Relaxed structures from a DFT study of Ga on Ge's site next to P on Ge's site in Ge (Fd-3m); at the measured lattice

They can include metastable forms, forms that only their symmetry keeps from distorting, and reference structures, such as a clean host or a free molecule. Many lattices were held, and may come from another functional. Learned potentials proposed many of the starting structures, and made any amorphous part.

A supercell with the defect (1 Ga and 439 Ge atoms, charge -1), relaxed in r2SCAN:
440
Lattice="-14.1427 8.4867 16.9735 -8.4855 -16.9732 -14.1446 5.6571 -5.6578 22.6313" pbc="T T T"
Ge -7.778 -13.436 -10.609
Ge -12.021 -14.852 -9.194
Ge -7.778 -16.267 -7.78
Ge -10.607 -13.438 -7.779
Ge -6.364 -17.68 -6.365
Ge -9.192 -14.852 -6.364
Ge -12.021 -12.022 -6.365
Ge -6.364 -12.022 -6.364
Ge -13.436 -13.437 -4.951
Ge -7.779 -13.437 -4.95
Ge -10.607 -10.608 -4.951
Ge -4.95 -10.608 -4.95
Ge -12.021 -14.851 -3.536
Ge -6.364 -14.851 -3.536
Ge -14.849 -12.022 -3.536
Ge -9.193 -12.022 -3.536
Ge -12.021 -9.194 -3.536
Ge -6.364 -9.193 -3.536
Ge -3.536 -6.364 -3.536
Ge -7.78 -16.266 -2.122
Ge -10.607 -13.438 -2.122
Ge -4.951 -13.437 -2.122
Ge -13.436 -10.609 -2.122
Ge -7.778 -10.609 -2.122
Ge -10.607 -7.78 -2.122
Ge -4.95 -7.78 -2.122
Ge -2.121 -4.951 -2.122
Ge -6.363 -17.679 -0.706
Ge -9.19 -14.851 -0.707
Ge -12.021 -12.022 -0.707
Ge -6.362 -12.022 -0.707
Ge -14.85 -9.193 -0.707
Ge -9.192 -9.193 -0.706
Ge -3.535 -9.195 -0.706
Ge -6.364 -6.364 -0.706
Ge -3.536 -3.535 -0.706
Ge -10.606 -16.266 0.707
Ge -4.95 -16.266 0.708
Ge -13.436 -13.438 0.706
Ge -7.777 -13.438 0.708
Ge -16.265 -10.608 0.707
Ge -10.609 -10.609 0.705
Ge -4.949 -10.61 0.709
Ge -13.437 -7.779 0.708
Ge -7.778 -7.781 0.706
Ge -2.121 -7.781 0.709
Ge -10.608 -4.951 0.707
Ge -4.95 -4.95 0.705
Ge -2.122 -2.122 0.706
Ge -9.191 -17.68 2.123
Ge -12.021 -14.851 2.122
Ge -6.36 -14.848 2.126
Ge -14.849 -12.022 2.122
Ge -9.195 -12.021 2.119
Ge -3.536 -12.024 2.128
Ge -17.677 -9.194 2.122
Ge -12.021 -9.193 2.122
Ge -6.365 -9.193 2.123
Ge -14.848 -6.366 2.121
Ge -9.192 -6.365 2.123
Ge -3.538 -6.363 2.12
Ge -6.364 -3.535 2.123
Ge -0.708 -3.536 2.123
Ge -3.536 -0.707 2.123
Ge -4.951 -19.095 3.536
Ge -7.779 -16.265 3.536
Ge -10.607 -13.438 3.536
Ge -4.951 -13.436 3.547
Ge -19.092 -10.609 3.536
Ge -13.435 -10.609 3.536
Ge -7.783 -10.612 3.532
Ge -2.125 -10.61 3.549
Ge -21.921 -7.78 3.535
Ge -16.264 -7.78 3.536
Ge -10.607 -7.781 3.537
Ge -4.947 -7.777 3.533
Ge -13.435 -4.951 3.536
Ge -7.777 -4.951 3.537
Ge -2.122 -4.952 3.537
Ge -10.607 -2.122 3.536
Ge -4.949 -2.122 3.536
Ge -2.121 0.707 3.536
Ge -14.85 -3.535 4.95
Ge -3.535 -20.509 4.951
Ge -6.36 -17.677 4.955
Ge -9.188 -14.847 4.955
Ge -3.515 -14.849 4.953
Ge -17.678 -12.023 4.951
Ge -12.02 -12.022 4.951
Ge -6.361 -12.002 4.954
Ge -20.507 -9.193 4.951
Ge -14.849 -9.194 4.95
Ge -9.191 -9.193 4.951
Ge -3.558 -9.199 4.956
Ge -17.678 -6.364 4.95
Ge -12.021 -6.365 4.95
Ge -6.364 -6.366 4.951
Ge -0.712 -6.37 4.956
Ge -9.192 -3.536 4.95
Ge -3.536 -3.537 4.952
Ge -6.364 -0.707 4.95
Ge -0.707 -0.707 4.951
Ge -10.607 -16.265 6.364
Ge -4.949 -16.254 6.365
Ge -13.435 -13.438 6.365
Ge -7.767 -13.436 6.365
Ge -2.138 -13.424 6.381
Ge -16.265 -10.608 6.364
Ge -10.606 -10.61 6.366
Ge -4.938 -10.625 6.382
Ge -19.093 -7.779 6.365
Ge -13.436 -7.779 6.365
Ge -7.782 -7.777 6.369
Ge -2.124 -7.794 6.367
Ge -4.949 -4.953 6.366
Ge 0.705 -4.952 6.365
Ge -16.265 -4.95 6.365
Ge -10.609 -4.949 6.365
Ge -13.436 -2.122 6.365
Ge -7.779 -2.121 6.365
Ge -2.121 -2.123 6.365
Ge -4.951 0.707 6.364
Ge -9.195 -17.682 7.782
Ge -3.536 -17.674 7.78
Ge -12.02 -14.851 7.78
Ge -6.359 -14.847 7.799
Ge -14.849 -12.023 7.78
Ge -9.186 -12.023 7.779
Ga -3.534 -12.022 7.778
Ge -17.678 -9.193 7.78
Ge -12.02 -9.194 7.78
Ge -6.361 -9.196 7.76
Ge -0.712 -9.199 7.802
Ge -20.507 -6.365 7.779
Ge -14.85 -6.364 7.78
Ge -9.194 -6.363 7.779
Ge -3.535 -6.371 7.78
Ge -17.679 -3.535 7.779
Ge -12.022 -3.535 7.78
Ge -6.363 -3.537 7.78
Ge -0.707 -3.537 7.781
Ge -14.849 -0.706 7.779
Ge -9.193 -0.706 7.78
Ge -3.535 -0.707 7.78
Ge -6.364 2.123 7.78
Ge -4.95 -19.093 9.193
Ge -7.78 -16.268 9.189
Ge -2.123 -16.254 9.193
Ge -10.605 -13.436 9.192
Ge -4.934 -13.42 9.176
Ge -19.093 -10.608 9.194
Ge -13.436 -10.608 9.194
Ge -7.767 -10.609 9.193
Ge -2.138 -10.625 9.181
Ge -16.265 -7.779 9.194
Ge -10.606 -7.78 9.195
Ge -4.949 -7.791 9.193
Ge 0.709 -7.777 9.19
Ge -19.093 -4.951 9.193
Ge -13.436 -4.95 9.194
Ge -7.778 -4.951 9.195
Ge -2.123 -4.952 9.193
Ge -16.264 -2.122 9.193
Ge -10.608 -2.122 9.194
Ge -4.95 -2.121 9.194
Ge 0.707 -2.122 9.194
Ge -13.436 0.706 9.194
Ge -7.779 0.707 9.194
Ge -2.122 0.707 9.194
Ge -3.536 -20.508 10.609
Ge -6.363 -17.678 10.609
Ge -9.19 -14.851 10.61
Ge -3.555 -14.847 10.604
Ge -17.678 -12.022 10.61
Ge -12.021 -12.023 10.609
Ge -6.359 -12.043 10.605
Ge -0.709 -12.002 10.606
Ge -14.85 -9.193 10.609
Ge -9.189 -9.198 10.605
Ge -3.515 -9.196 10.606
Ge -17.678 -6.365 10.609
Ge -12.021 -6.365 10.608
Ge -6.361 -6.369 10.605
Ge -0.706 -6.366 10.61
Ge -14.85 -3.536 10.609
Ge -9.192 -3.536 10.608
Ge -3.535 -3.536 10.609
Ge 2.122 -3.535 10.61
Ge -17.678 -0.707 10.609
Ge -12.021 -0.707 10.609
Ge -6.364 -0.707 10.609
Ge -0.707 -0.707 10.609
Ge -14.848 2.122 10.61
Ge -9.192 2.122 10.609
Ge -7.777 -19.094 12.021
Ge -10.607 -16.265 12.02
Ge -4.945 -16.269 12.024
Ge -13.437 -13.437 12.022
Ge -7.781 -13.433 12.024
Ge -2.122 -13.436 12.01
Ge -16.264 -10.608 12.022
Ge -10.607 -10.607 12.022
Ge -4.949 -10.609 12.01
Ge 0.711 -10.612 12.026
Ge -19.093 -7.779 12.023
Ge -13.436 -7.78 12.022
Ge -7.779 -7.78 12.022
Ge -2.126 -7.776 12.026
Ge -16.264 -4.95 12.023
Ge -10.607 -4.951 12.022
Ge -4.952 -4.951 12.022
Ge 0.706 -4.951 12.021
Ge -13.436 -2.122 12.023
Ge -7.779 -2.122 12.022
Ge -2.123 -2.121 12.022
Ge -16.264 0.707 12.023
Ge -10.607 0.707 12.023
Ge -4.95 0.707 12.022
Ge -13.436 3.536 12.023
Ge -7.779 3.536 12.023
Ge -9.192 -17.68 13.437
Ge -3.537 -17.682 13.439
Ge -12.021 -14.851 13.438
Ge -6.364 -14.851 13.435
Ge -0.71 -14.848 13.433
Ge -14.848 -12.023 13.438
Ge -9.194 -12.024 13.44
Ge -3.535 -12.022 13.431
Ge -17.677 -9.193 13.439
Ge -12.02 -9.195 13.437
Ge -6.36 -9.197 13.434
Ge -0.707 -9.193 13.436
Ge -14.849 -6.364 13.439
Ge -9.19 -6.366 13.437
Ge -3.534 -6.362 13.44
Ge 2.121 -6.365 13.438
Ge -17.679 -3.536 13.438
Ge -12.02 -3.536 13.438
Ge -6.362 -3.537 13.437
Ge -0.706 -3.535 13.438
Ge -14.85 -0.707 13.438
Ge -9.192 -0.707 13.439
Ge -3.534 -0.707 13.438
Ge -12.021 2.122 13.438
Ge -6.364 2.122 13.439
Ge -9.193 4.951 13.438
Ge -2.122 -16.265 14.85
Ge -4.949 -13.436 14.85
Ge -2.123 -10.609 14.85
Ge -7.778 -16.265 14.851
Ge -16.264 -13.438 14.851
Ge -10.608 -13.436 14.852
Ge 0.706 -13.438 14.85
Ge -19.094 -10.609 14.85
Ge -13.435 -10.608 14.851
Ge -7.778 -10.608 14.85
Ge -16.265 -7.78 14.85
Ge -10.607 -7.779 14.851
Ge -4.951 -7.78 14.85
Ge 0.706 -7.781 14.852
Ge -13.436 -4.951 14.851
Ge -7.778 -4.95 14.851
Ge -2.122 -4.949 14.853
Ge -16.265 -2.121 14.852
Ge -10.608 -2.122 14.851
Ge -4.95 -2.122 14.851
Ge 0.707 -2.122 14.851
Ge -13.437 0.708 14.852
Ge -7.779 0.707 14.85
Ge -10.608 3.536 14.852
Ge -13.436 6.364 14.851
Ge -14.849 -14.852 16.266
Ge -9.192 -14.852 16.267
Ge -3.536 -14.851 16.266
Ge -17.678 -12.023 16.266
Ge -12.021 -12.023 16.267
Ge -6.363 -12.023 16.266
Ge -0.707 -12.022 16.266
Ge -14.849 -9.194 16.266
Ge -9.192 -9.194 16.266
Ge -3.535 -9.194 16.266
Ge 2.122 -9.193 16.267
Ge -17.677 -6.364 16.268
Ge -12.021 -6.365 16.266
Ge -6.363 -6.366 16.266
Ge -0.706 -6.365 16.267
Ge -14.85 -3.536 16.268
Ge -9.192 -3.537 16.266
Ge -3.534 -3.536 16.267
Ge 2.122 -3.536 16.267
Ge -12.022 -0.708 16.268
Ge -6.364 -0.707 16.267
Ge -14.85 2.12 16.267
Ge -9.193 2.122 16.268
Ge -12.021 4.95 16.267
Ge -10.607 -16.267 17.68
Ge -13.437 -13.436 17.68
Ge -7.778 -13.438 17.68
Ge -2.122 -13.437 17.68
Ge -16.265 -10.609 17.679
Ge -10.608 -10.607 17.68
Ge -4.95 -10.609 17.68
Ge 0.707 -10.608 17.68
Ge -13.437 -7.778 17.681
Ge -7.779 -7.778 17.68
Ge -2.122 -7.78 17.68
Ge 3.535 -7.779 17.68
Ge -4.951 -4.95 17.68
Ge 0.707 -4.951 17.68
Ge -16.265 -4.95 17.682
Ge -10.607 -4.95 17.679
Ge -13.437 -2.122 17.682
Ge -7.779 -2.121 17.68
Ge -2.123 -2.121 17.68
Ge -10.608 0.707 17.681
Ge -4.95 0.707 17.68
Ge -13.436 3.535 17.681
Ge -7.778 3.536 17.68
Ge -12.02 -14.852 19.096
Ge -14.849 -12.022 19.096
Ge -9.192 -12.023 19.096
Ge -3.535 -12.022 19.095
Ge -17.676 -9.196 19.093
Ge -12.022 -9.193 19.096
Ge -6.363 -9.194 19.096
Ge -0.707 -9.194 19.095
Ge -14.849 -6.366 19.097
Ge -9.193 -6.365 19.096
Ge -3.535 -6.365 19.096
Ge 2.122 -6.365 19.096
Ge -12.018 -3.538 19.094
Ge -6.364 -3.535 19.096
Ge -0.706 -3.536 19.096
Ge -14.855 -0.713 19.101
Ge -9.193 -0.708 19.097
Ge -3.535 -0.706 19.096
Ge -12.023 2.12 19.097
Ge -6.363 2.122 19.096
Ge -16.265 -13.437 20.509
Ge -10.608 -13.437 20.51
Ge -13.437 -10.608 20.51
Ge -7.779 -10.608 20.51
Ge -2.121 -10.609 20.509
Ge -16.268 -7.784 20.506
Ge -10.608 -7.778 20.51
Ge -4.95 -7.779 20.51
Ge 0.707 -7.779 20.509
Ge -2.122 -4.95 20.51
Ge 3.535 -4.951 20.509
Ge -13.433 -4.947 20.507
Ge -7.779 -4.95 20.509
Ge -10.609 -2.122 20.51
Ge -4.951 -2.121 20.509
Ge 0.707 -2.12 20.509
Ge -13.439 0.706 20.511
Ge -7.779 0.707 20.509
Ge -10.609 3.536 20.509
Ge -13.436 6.365 20.509
Ge -14.85 -14.851 21.924
Ge -12.021 -12.022 21.924
Ge -6.364 -12.022 21.924
Ge -14.849 -9.193 21.924
Ge -9.193 -9.194 21.925
Ge -3.536 -9.194 21.925
Ge -12.022 -6.366 21.924
Ge -6.364 -6.365 21.925
Ge -0.707 -6.365 21.925
Ge 4.95 -6.364 21.925
Ge -14.854 -3.558 21.929
Ge -9.193 -3.537 21.925
Ge -3.536 -3.536 21.925
Ge 2.121 -3.535 21.925
Ge -12.026 -0.713 21.93
Ge -6.364 -0.707 21.925
Ge -9.193 2.12 21.926
Ge -12.022 4.95 21.925
Ge -13.436 -13.438 23.338
Ge -16.266 -10.606 23.34
Ge -10.606 -10.61 23.339
Ge -13.432 -7.783 23.342
Ge -7.779 -7.78 23.338
Ge -2.122 -7.779 23.338
Ge -4.95 -4.951 23.337
Ge 0.706 -4.95 23.338
Ge -10.609 -4.949 23.34
Ge -13.45 -2.123 23.341
Ge -7.779 -2.122 23.338
Ge -2.123 -2.123 23.337
Ge -10.609 0.706 23.339
Ge -4.95 0.707 23.338
Ge -7.779 3.536 23.338
Ge -14.852 -6.362 24.733
Ge -14.849 -12.021 24.754
Ge -12.018 -9.196 24.753
Ge -6.363 -9.194 24.753
Ge -9.193 -6.364 24.754
Ge -3.535 -6.365 24.753
Ge -12.028 -3.536 24.754
Ge -6.363 -3.535 24.754
Ge -0.706 -3.536 24.754
Ge -9.194 -0.708 24.754
Ge -3.535 -0.707 24.755
Ge -12.02 2.124 24.756
Ge -6.364 2.122 24.754
Ge -13.437 -10.608 26.167
Ge -10.609 -7.779 26.167
Ge -7.779 -4.951 26.166
Ge -2.121 -4.951 26.167
Ge -13.448 -4.95 26.167
Ge -10.611 -2.122 26.166
Ge -4.951 -2.122 26.166
Ge -7.78 0.707 26.167
Ge -10.606 3.537 26.166
Ge -14.853 -9.189 27.579
Ge -12.025 -6.361 27.579
Ge -6.364 -6.365 27.582
Ge -9.193 -3.535 27.582
Ge -3.535 -3.536 27.582
Ge -12.022 -0.707 27.583
Ge -6.364 -0.707 27.583
Ge -9.191 2.121 27.583
Ge -13.436 -7.779 28.995
Ge -10.608 -4.951 28.995
Ge -4.95 -4.951 28.996
Ge -7.778 -2.122 28.995
Ge -2.121 -2.121 28.995
Ge -10.607 0.706 28.995
Ge -4.95 0.707 28.996
Ge -12.018 -3.535 30.413
Ge -6.364 -3.536 30.411
Ge -9.192 -0.707 30.411
Ge -3.535 -0.707 30.411
Ge -10.607 -2.122 31.826
Ge -4.95 -2.122 31.825
Ge -7.78 0.707 31.824
Ge -10.608 3.536 31.824
Ge -6.363 -0.707 33.241
Ge -9.193 2.123 33.24
Ge -4.95 0.708 34.654
Ge -9.193 -0.707 36.069
